aluminium nitride (AlN), complex of the nitrogen vacancy and a silicon-for-aluminum substitution, M_tot = 0 μ_B at q = +2, M_tot = 1 μ_B at q = +1 by DD-r2SCAN (remark: the pair isn't bound at some charges; such barriers missed their lab check, and real ones can be far lower) -> non-radiative electron-capture barrier by Marcus theory, starting from charge state +2 1.11 eV, Eb (Marcus), hole capture, q = +1 1.87 eV
reaction [Hg(C3H3O4)(H2O)4]⁺ ⇌ [Hg(C3H3O4)(OH)(H2O)2] + H2O + H⁺ in aqueous solution, ligand, in any protonation state: malonate by ωB97M-V/C-PCM//B3LYP-D4 with no outer waters and a literature proton hydration energy (remark: the same calculation in ωB97M-V/SMD missed its lab check) -> pKa value at 25 °C -3.8